Computed values

ωB97M-V//ωB97X-D3(BJ) run on gas-phase dissociative electron attachment e⁻ + Ir(MeCp)(C2H4)2 → Ir(MeCp)(C2H4)⁻ + C2H4 (remark: not checked against measurements) finished: thermochemical reaction threshold ΔE(0 K) = 1.24 eV
PBE0-D3(BJ)//ωB97X-D3(BJ) run on gas-phase ion-pair formation e⁻ + ZnMe(StBu) → ZnMe⁺ + StBu⁻ + e⁻ (remark: not checked against measurements) finished: thermochemical reaction threshold ΔE(0 K) = 8.79 eV
ωB97M-V//ωB97X-D3(BJ) run on the gas-phase dissociative electron attachment e⁻ + NH2I → NHI + H⁻ (remark: not checked against measurements) finished: thermochemical reaction threshold ΔE(0 K) = 3.30 eV
r²SCAN-D4//ωB97X-D3(BJ) run on the gas-phase dissociative electron attachment e⁻ + TiF4(OMe2) → TiF4⁻ + Me2O (remark: not checked against measurements) finished: thermochemical reaction threshold ΔE(0 K) = -0.50 eV
r²SCAN-D4//ωB97X-D3(BJ) run on the gas-phase ion-pair formation e⁻ + AlMe2(NCO) → AlMe2⁺ + NCO⁻ + e⁻ (remark: not checked against measurements) finished: thermochemical reaction threshold ΔE(0 K) = 8.19 eV
CCSD(T)//ωB97X-D3(BJ) run on the gas-phase dissociative ionization e⁻ + PbBr → Pb⁺ + Br + 2 e⁻ (remark: not checked against measurements) finished: thermochemical reaction threshold ΔE(0 K) = 9.75 eV
r²SCAN-D4//ωB97X-D3(BJ) run on gas-phase dissociative electron attachment e⁻ + BMe(OtBu) → B(OtBu) + CH3⁻ (remark: not checked against measurements) finished: thermochemical reaction threshold ΔE(0 K) = 2.63 eV
PBE0-D3(BJ)//ωB97X-D3(BJ) run on dissociative electron attachment to gas-phase Al2Cl6 yielding AlCl3⁻ + AlCl3 (remark: not checked against measurements) finished: thermochemical reaction threshold ΔE(0 K) = -0.05 eV
r²SCAN-D4//ωB97X-D3(BJ) run on Br atom elimination from TaOBr2 upon gas-phase electron capture to leave the TaOBr⁻ anion (remark: not checked against measurements; includes a large, rough spin-orbit shift) finished: thermochemical reaction threshold ΔE(0 K) = 2.88 eV
CCSD(T)//ωB97X-D3(BJ) run on electron-induced loss of a singly charged chlorine cation from gas-phase SiH2ClI leaving neutral SiH2I and 2 free electrons (remark: not checked against measurements) finished: thermochemical reaction threshold ΔE(0 K) = 17.46 eV
CCSD(T)//ωB97X-D3(BJ) run on gas-phase dissociative ionization e⁻ + ZnMeEt → ZnEt + CH3⁺ + 2 e⁻ (remark: not checked against measurements) finished: thermochemical reaction threshold ΔE(0 K) = 12.97 eV
r²SCAN-D4//ωB97X-D3(BJ) run on process e⁻ + Hf(OH)2 → Hf(OH) + OH⁻ (dissociative attachment, gas phase) (remark: not checked against measurements) finished: thermochemical reaction threshold ΔE(0 K) = 3.75 eV